| formula | symmetry | case | functional | remark | result |
|---|---|---|---|---|---|
| amorphous Si3N4 with 4.3 NH2 and 4.3 NH per 100 Å² of surface | - | reaction N-H* + Si2Cl6 → N-SiCl3* + SiHCl3, cell footprint 1.16 nm² | HSE06-D3(BJ)//r²SCAN+rVV10 | r2SCAN+rVV10 missed its lab check on barriers; a higher saddle may lie on the way; includes a surface proton's move; its edge-sharing tetrahedra may be unusually reactive; one patch of a glass that a learned potential made; the slab has a lower form | E_a from the adsorbed state 0.88 eV |
| indium gallium zinc oxide | #10 | S_O, row-wise ordering of Ga and Zn, pseudo-Cs defect with charge q = +1 and electron spin S = 1/2, O lattice site with a coordination shell of 2 Ga and 2 Zn at ⟨d⟩ = 2.03 Å | HSE06 | this charge is never the stable one | net spin magnetization summed over all Ga sites -0.01 electrons; net spin magnetization summed over all In sites 0.00 electrons; net spin magnetization summed over all O sites 0.40 electrons; net spin magnetization summed over all S sites 0.57 electrons; net spin magnetization summed over all Zn sites 0.05 electrons |
| an O vacancy with added 2 H near the interface of amorphous Al2O3 on amorphous InGaZn4O7 | - | 0.7 Å into the amorphous Al2O3 from interface 1 | HISS | one site in one model; a metastable level in HSE06; the passivant doesn't stay bonded at the defect; includes a wider rearrangement of the stack; the same calculation in HSE06 missed its lab check | (+3/+2) charge transition level above the a-InGaZn4O7 VBM 1.50 eV |
| Ge-substituted 4H-SiC (P63mc, 2.78% of Si atoms replaced, dopant density 1.3×10²¹ cm⁻³) | - | neutral dopant in a periodic supercell, hexagonal site with 4 C neighbors, undoped r2SCAN lattice parameters, 3m site symmetry, without SOC | r2SCAN | not checked against measurements; another form is close in energy, and other methods may prefer it | M_rms·V_cell for dopant scattering of electrons (q = 0.79 Å⁻¹, states 0.40 eV from E_c) 6 eV Å³ |
| carbon-depositing step CH2C* → CH2* + C* on the (110) face of tungsten | - | - | optB88-vdW//rev-vdW-DF2 | the same calculation in rev-vdW-DF2 missed its lab check | E_TS − E_IS, with the adsorbed reactant as initial state 1.25 eV |
| SiOCH, modeled as methylated amorphous SiO2 with 2.8 Si-CH3 and 1.4 OH per nm² | - | reaction O-H* + Ru(cymene)(chd) → O-Ru(chd)(cymene·H)* (Ru(cymene)(chd) = (1,3-cyclohexadiene)(p-cymene)ruthenium), cell footprint 1.45 nm² | rev-vdW-DF2//r²SCAN+rVV10 | not checked against measurements; one patch of a glass that a learned potential made; the slab may have a lower form | energy of the adsorbed products relative to the separated reactants -0.11 eV |
| V_O near the a-Hf0.5Zr0.5O2/a-SiO2 interface | - | 0.3 Å into the amorphous Hf0.5Zr0.5O2 from interface 1, total charge +1, reaction: H in the O vacancy → the vacancy + H on a nearby anion | HSE06 | one path at one site in one model; an end point may not be fully relaxed; the products have a lower arrangement; not checked against measurements | reverse activation energy 0.08 eV; reaction energy (negative = exothermic) 2.01 eV |
| N at the coincidence heterointerface of Rh(111) on Si-terminated 3C-SiC(111) | - | one solute per 0.75 nm² of interface, lattice-matched at 4:3 surface cells with a 30° twist, mismatch strain of 0.7% and 0.7% taken up by SiC | RPBE | not checked against measurements; an idealized interface, with no sites tried inside the SiC | ΔE_seg for the lowest-energy segregation site, bulk Rh interstitial reference (negative = attractive) -0.93 eV |
| bromine-terminated silicon (100) in the 2×1 reconstruction (one Br at each end of every dimer) | - | one impact of a neutral 25 eV Ar atom, incident along the normal, aimed at a point 0.1 Å from the highest Si atom, on a line that passes 0.77 Å from Br 2.1 Å above the top and 0.10 Å from Si at the top, slab at 0 K | r²SCAN molecular dynamics | not checked against measurements; one trajectory, not a mean | number of the slab's bonds left broken (between the atoms that remain, after relaxing) 4; number of new bonds in the slab (between the atoms that remain, after relaxing) 4 |
| gaseous Ru(C6H6)(tmm) | - | 10 Pa in 100 Pa of N2, tmm: trimethylenemethane | unimolecular rate theory on CCSD(T)//PBE0-D3(BJ) | the same calculation in ωB97M-V missed its lab check on main-group rates | log₁₀ k_uni,tot (s⁻¹), upper bound for one-step decomposition at T = 100 °C -25.4; log₁₀ k_uni,tot (s⁻¹), upper bound for one-step decomposition at T = 200 °C -16.1; log₁₀ k_uni,tot (s⁻¹), upper bound for one-step decomposition at T = 300 °C -10.0; log₁₀ k_uni,tot (s⁻¹), upper bound for one-step decomposition at T = 400 °C -5.8; lower bound on the temperature at which the total one-step unimolecular decomposition rate reaches 0.01 s⁻¹ 525 °C |
| gas-phase conversion of Zn(C2H5)2 to Zn(SiHCl2)(C2H5) via silylation by SiH2Cl2 with release of C2H6 | - | - | transition-state theory with Eckart tunneling on ωB97M-V//ωB97X-D3(BJ) | not checked against measurements | log10 of the bimolecular rate constant in cm³/(molecule·s) at 100 °C (high-pressure limit) -35.8; log10 of the bimolecular rate constant in cm³/(molecule·s) at 200 °C (high-pressure limit) -31.5; log10 of the bimolecular rate constant in cm³/(molecule·s) at 300 °C (high-pressure limit) -28.6; log10 of the bimolecular rate constant in cm³/(molecule·s) at 400 °C (high-pressure limit) -26.6 |
| electron-impact cracking of ZnFCl gas to ZnF⁺ + Cl + 2e⁻ | - | - | ωB97M-V//ωB97X-D3(BJ) | not checked against measurements | E_th (thermochemical, 0 K) 13.78 eV |
| gas-phase ligand-exchange reaction IrF6 + Al(CH3)2Cl → IrClF5 + Al(CH3)2F | - | - | PBE0-D3(BJ)//ωB97X-D3(BJ) | not checked against measurements; strong spin-orbit coupling is left out | ΔH_r(T = 298 K) -57.4 kJ/mol |
| fcc Rh(111) / fcc Al(111) interface | - | stack given from the bottom up, maximum strain 2.6%, parallel close-packed rows | r2SCAN | this method missed its lab check; an idealized interface; it has moments that may be an artifact | W_a for Al over Rh 5.13 J/m² |
| unsupported 10-cation-layer (101) slab cleaved from ferroelectric o-ZrO2 (Pca21) | - | bulk P ∥ c, clean slab, +/− faces set by P as cut | one-shot HSE06 on r²SCAN+rVV10 orbitals and geometries | not checked against measurements; the film left that phase as it relaxed, and what it became depends on the search | surface excess energy per unit area relative to the parent crystal, averaged over both sides 1.555 J/m²; E − E(bulk monoclinic P21/c) 422.2 meV per cation |
| Cu at the Σ3 (111)[1-10] symmetric tilt grain boundary in bcc Mo | - | substituting for Mo, 2.91 solute atoms per nm² | LAK + Landauer transport | the same calculation in r2SCAN missed its lab check on pure metals' clean boundaries; may not be converged | added area-specific resistance vs. the undoped boundary 0.042 fΩ m²; areal resistance 0.849 fΩ m²; average probability of electron reflection 49.7 %; ballistic Landauer conductance per unit area 0.5853 ×10¹⁵ S/m² |
| amorphous phase of In-Ga-Zn-O with 1:4:1 cation stoichiometry | - | In atom (bonded to 6 O; 2.23 Å from the defect) at an O vacancy (charge 0; the missing O was bonded to 1 In and 2 Ga; nearest metals Ga at 1.3 Å, Ga at 1.6 Å, In at 2.2 Å, In at 3.4 Å and Ga at 3.4 Å) | r2SCAN | such values missed their lab check, which had only other elements; a learned potential made the glass | ¹¹⁵In C_Q 186 MHz; EFG asymmetry parameter η 0.85 |
| Mg-doped Σ13 (320)[001] symmetric tilt grain boundary in fcc Cu | - | replacing copper 2.7 Å from the grain-boundary plane, one solute atom for every 0.69 nm² | r2SCAN | this method missed its lab check | segregation energy relative to a substitutional site in bulk Cu (negative = favorable segregation) -0.16 eV |
| gas-phase reaction Cd(NEtMe)2 → Cd(NEtMe) + NEtMe | - | - | r²SCAN-D4//PBE0-D3(BJ) | not checked against measurements | bond strength as the dissociation enthalpy at T = 298 K 189.4 kJ/mol |
| tungsten silicide | #139 | C11b structure, (110)[1-11] shear, all other stress components relaxed | r2SCAN | - | min. W-Si distance at max. stress (neighbors defined at zero strain) 2.53 Å; maximum W–Si bond length at peak stress (bonds as defined in the unstrained crystal) 2.95 Å; shortest Si–Si bond length at peak stress among bonds present in the unstrained crystal 2.54 Å; longest Si–Si bond length at peak stress (bonds as defined in the unstrained crystal) 2.96 Å |
| gaseous BMe2(iPr) | - | name: isopropyldimethylborane | r²SCAN-D4//ωB97X-D3(BJ) | this method's mean absolute error is over its lab check's limit | vertical ionization potential 9.47 eV |
| ZrO2:Ti (Pca2₁, Ti on 6.25% of cation sites) | - | (001)-oriented film, ε = -2% (biaxial), one Zr30Ti2O64 special quasirandom structure, monodomain, x1 along the long cell axis, x3 along P referenced to fluorite | r2SCAN | not checked against measurements | stiffness coefficient C11 412 GPa; stiffness coefficient C22 386 GPa; stiffness coefficient C33 401 GPa; stiffness coefficient C23 140 GPa; stiffness coefficient C13 119 GPa; stiffness coefficient C12 174 GPa |
| the reaction SiCl3N(CH3)2* → N(CH3)2* + SiCl3* on Si-terminated hexagonal MoSi2(10-11) | - | - | r²SCAN+rVV10//rev-vdW-DF2 | the same calculation in rev-vdW-DF2 missed its lab check | E_TS − E_IS, with the adsorbed reactant as initial state 1.06 eV; transition-state energy relative to the gas-phase reactant 0.38 eV |
| amorphous HfO2 surface bearing 6.7 OH groups per nm² | - | HfCl4 adsorbed on a full inhibitor layer of benzenethiol (bound by PhSH + OH* → C6H5S* + H2O; 4.2 per nm²), less one molecule per cell,, cell footprint 1.19 nm² | rev-vdW-DF2//r²SCAN+rVV10 | not checked against measurements; one patch of a glass that a learned potential made | molecular ΔE_ads (negative for binding) -0.99 eV |